Simulation summary

* (1 0 0)-oriented U₂Pt₂In surface (space group P4₂/mnm), 3.7 Å film: r2SCAN meta-GGA (remark: doubtful: it includes the strain energy of another functional's geometry) surface energy 1.60 J/m²
* Sr₂Rh₄CuSb₃ (space group C222), Au on the Rh site (Au_Rh) (site 1 of 3), 1 in 12: DFT (PBEsol) substitution energy 0.85 eV